Calculated properties

## (11-20)-oriented CuInO3 surface in R3m, No. 160, 6.8 Å film
r²SCAN+D4 results
remark: doubtful: the reference from which the result counts may be unsound
surface energy per unit area: 1.24 J/m2

## (100)-oriented SrAg4Ge2 surface in Cmmm, No. 65, 11.0 Å film
HISS results
remark: doubtful: it includes the strain energy of another functional's geometry
surface energy per unit area: 0.96 J/m2

## V3Cu in Cmmm, (010) surface, 7.8 Å film
r²SCAN+D3(BJ) results
surface energy per unit area: 3.01 J/m2

## (11-20)-oriented In5NP3As surface in R3m, No. 160, 8.1 Å film
PET-OMat-S (machine-learned potential) results
surface energy per unit area: 0.43 J/m2

## (100)-oriented BaIn3Bi surface in I4mm, No. 107, 7.3 Å film
DFT-PBEsol results
remark: doubtful: the cells may differ in a second way, such as a distortion that only some of them made, so their differences needn't come from the stated change
surface energy per unit area: 0.45 J/m2

## (010)-oriented In2Ga2P3As surface in Cm, No. 8, 8.1 Å film
DFT-HSE06 results
surface energy per unit area: 0.58 J/m2

## (010)-oriented MgHgS2 surface in Cm, No. 8, 6.2 Å film
SCAN+rVV10 results
remark: doubtful: it includes the strain energy of another functional's geometry
surface energy per unit area: 0.56 J/m2

## MoFe2Pt3 in P4/mmm, (110) surface, 3.8 Å film
PET-OMat-S (machine-learned potential) results
surface energy per unit area: 2.19 J/m2

## Co2PtNi2 in I4/mmm, (110) surface, 7.3 Å film
EAM (force field) results
surface energy per unit area: 2.23 J/m2

## (10-11)-oriented Mg8Ag6Sn surface in R-3, No. 148, 12.8 Å film
MACE-MPA-0 (machine-learned potential) results
surface energy per unit area: 0.79 J/m2

## (110)-oriented WCr surface in Pm-3m, No. 221, 4.2 Å film
HSE12 results
remark: doubtful: it includes the strain energy of another functional's geometry
surface energy per unit area: 3.94 J/m2

## (110)-oriented SrLaCoH6 surface in F-43m, No. 216, 5.1 Å film
DFT (LDA) results
remark: doubtful: it includes the strain energy of another functional's geometry
surface energy per unit area: 0.93 J/m2